optB88-vdW//r²SCAN+rVV10 predicts that the reaction [C6H5N]H* + CoCp2 → [C6H5N]Co(C5H5)* + CpH (CoCp2 = bis(cyclopentadienyl)cobalt) at a full inhibitor layer of aniline (bound by aniline → C6H6N* + ½ H2; 2.0 per nm²), less one molecule per cell, on clean Co(0001) (simulation cell cross-section 1.47 nm²) (remark: not checked against measurements; a structure isn't fully relaxed; from a constrained structure, not a true saddle) has a transition-state energy (relative to the separated reactants) of 1.70 eV and an activation barrier (from the adsorbed state) of 2.88 eV.

r²SCAN+rVV10 gives adsorbed TiCl4 on bare Al(111) (intact molecule, surface coverage 0.91 nm^-2) a work function change on adsorption of 0.83 eV.

CCSD(T)//ωB97X-D3(BJ) gives the gas-phase dissociation SnMe(vinyl) → Sn(vinyl) + CH3 (remark: not checked against measurements) a bond dissociation energy at 0 K of 2.38 eV.

DFT-r2SCAN gives Sc-doped ZnO (P63mc, 6.25% of Zn sites substituted, 2.6×10²¹ cm⁻³) (periodically repeated neutral dopants, lattice constants fixed at the undoped r2SCAN values) (remark: the same calculation in HSE06 missed its lab check) a change from spin-orbit coupling in the optical effective mass (undoped host with as many electrons in rigid bands) of 0.0 %.

transition-state theory on r²SCAN+rVV10 predicts that the reaction MoCl5 → MoCl4* + Cl* at a full inhibitor layer of ethanol (bound by EtOH → C2H5O* + ½ H2; 5.9 per nm²) on clean Mo(110) (1.54 nm² supercell, gas pressure 10 Pa) (remark: not checked against measurements; an upper limit; other bonds change too; the adsorbed precursor is ionized, so this holds only at about one per cell; the inhibitors move aside, over an unknown barrier; with estimated vibrations) has a log10 of the net rate per site in s⁻¹, ignoring competing reactions (250 °C) of 4.1, a log10 of the net rate per site in s⁻¹, ignoring competing reactions (400 °C) of 4.1 and a log10 of the net rate per site in s⁻¹, ignoring competing reactions (550 °C) of 4.0.

r²SCAN with half a core hole predicts that an O atom (neighbours Ga at 1.89 Å (which has 4 O), Ga at 1.90 Å (3 O), Zn at 2.05 Å (4 O), Zn at 2.37 Å (4 O); 2.36 Å from the defect) at an O vacancy (charge 0; the missing O was bonded to 1 In, 1 Ga and 2 Zn; nearest metals Ga at 1.7 Å, In at 1.9 Å, Zn at 2.4 Å, Zn at 2.9 Å and Zn at 2.9 Å) in amorphous oxide with a metal composition of In:Ga:Zn = 3:1:2 (broadening width 1 eV, energies corrected to reproduce the experimental peak in ZnO) (remark: not checked against measurements; a learned potential made the glass; includes a lasting rearrangement of the glass) has a peak cross-section of the O K-edge absorption (1st of 3 peaks) of 1.24 Mb, a peak cross-section of the O K-edge absorption (2nd of 3 peaks) of 1.30 Mb and a peak cross-section of the O K-edge absorption (3rd of 3 peaks) of 0.45 Mb.

r²SCAN+rVV10 predicts that Ge-doped, O-deficient polar orthorhombic Pca2_1 Hf0.5Zr0.5O2 with Ge on 6.25% of cation sites and uncompensated vacancies on 3.12% of O sites (zero stress, single Hf15Zr15Ge2O62 SQS, single domain, axis 1 ∥ long axis, axis 3 ∥ P (fluorite reference)) (remark: functionals disagree widely) has a clamped-ion piezoelectric constant e33 of 0.63 C/m² and an internal-strain part of the piezoelectric constant e33 of -2.70 C/m².

ωB97M-V//ωB97X-D3(BJ) gives the gas-phase ligand exchange Pt(CH3)3Cp + AlH3 → PtH(CH3)3 + AlH2Cp a Eckart tunneling factor at the highest transition state (100 °C) of 1, a Eckart tunneling factor at the highest transition state (200 °C) of 1, a Eckart tunneling factor at the highest transition state (300 °C) of 1 and a Eckart tunneling factor at the highest transition state (400 °C) of 1.

DFT-r2SCAN gives defect complex of Sn_In and H near the interface of amorphous Al2O3 on amorphous In3GaZn2O8 (depth in a-In3GaZn2O8 = 6.6 Å, relative to interface 1) (remark: one site in one model; shallow levels aren't counted) a stable charge across the gap of amorphous In3GaZn2O8 of 2 e.

a collision-limit estimate on ωB97M(2)//PBE0-D3(BJ) gives the gas-phase reaction ZnCp2 → ZnCp + Cp (remark: not checked against measurements) a log10 of an upper bound on the high-pressure rate constant in s⁻¹ (200 °C) of -9.4, a log10 of an upper bound on the high-pressure rate constant in s⁻¹ (300 °C) of -4.4 and a log10 of an upper bound on the high-pressure rate constant in s⁻¹ (400 °C) of -1.0.

r²SCAN + spin-orbit coupling + Boltzmann transport with a constant mean free path predicts that orthorhombic lanthanum nickel carbide (Amm2) (r²SCAN geometry, a < b < c setting) (remark: the same calculation in r2SCAN missed its lab check; so anisotropic that a polycrystal's value can lie far from the mean) has an apparent carrier density from the size of the mean Hall coefficient at 295 K of 13.2 ×10²² cm⁻³ and a Hall mobility at 295 K per nm of mean free path of 0.280 cm²/(V s).

RPBE//rev-vdW-DF2 gives SiCl2CH3 adsorbed on Sc/Si-terminated ScSi(010) (axes c < a < b) (remark: the same calculation in rev-vdW-DF2 missed its lab check; the program warned about an electronic state; some starts fell apart, so it may be short-lived) a formation energy (against CH4(g), SiH4(g), HCl(g) and H2(g)) of -2.34 eV.

transition-state theory on RPBE//r²SCAN+rVV10 predicts that the etch step (*O)2SiF2 + HF(g) → (*O)SiF3 + *OH (HF breaking the Si-O back bond) on a-SiO2, surface OH number density = 4.1 per nm² (Si site with initial d(Si–F) = 1.58, 1.58 Å and d(Si–O) = 1.59, 1.61 Å, 1.45 nm² supercell) (remark: r2SCAN+rVV10 missed its lab check on barriers; one patch of a glass that a learned potential made; one site of one small amorphous model; the surface is metastable, as it has a lower form) has a log10 of the rate of crossing the barrier in s⁻¹ (from the gas at 1 Torr, per free site, 25 °C) of -11.4, a log10 of the rate of crossing the barrier in s⁻¹ (from the gas at 1 Torr, per free site, 250 °C) of -5.5 and a log10 of the rate of crossing the barrier in s⁻¹ (from the gas at 1 Torr, per free site, 600 °C) of -2.3.

DD-r²SCAN predicts that As on Si's site next to a vacancy of Si in diamond cubic Si (Fd-3m) (in its lowest form at each charge) has a relaxation volume (charge 0) of -13.8 Å³, a slope of the formation energy with tensile biaxial strain in the (001) plane (charge 0, minimum over orientations) of 53 meV/%, a slope of the formation energy with tensile biaxial strain in the (001) plane (charge 0, maximum over orientations) of 219 meV/%, a slope of the formation energy with tensile strain under uniaxial stress along [110] (charge 0, minimum over orientations) of -4 meV/% and a slope of the formation energy with tensile strain under uniaxial stress along [110] (charge 0, maximum over orientations) of 209 meV/%.

r²SCAN+rVV10 gives the reaction O-H* + SiH2(NEt2)2 → O-SiH2(NEt2)* + HNEt2 (first ligand exchange) on Ge(100)-(2×1) with OH-Ge-Ge-H dimers, all oriented the same way along the row (periodic surface cell, 1.28 nm²) (remark: not checked against measurements) an adsorption energy before reaction (negative if bound) of -0.87 eV, a reaction energy (from the separated reactants to the separated products) of -0.90 eV, a reaction energy (from the separated reactants to the separated products, at the best site found) of -1.05 eV, a reaction energy (from the separated reactants to the adsorbed products, before desorption) of -1.32 eV and a desorption energy of the gaseous product of 0.42 eV.

DFT-r2SCAN gives polar o-HfO2 with 3.12% of the cations replaced by Ni and 1.56% of the O sites left vacant as compensation (zero stress, single Hf31NiO63 SQS, single domain, axis 1 ∥ long axis, axis 3 ∥ P (fluorite reference)) (remark: not checked against measurements) an elastic constant C44 of 90 GPa, an elastic constant C55 of 85 GPa and an elastic constant C66 of 124 GPa.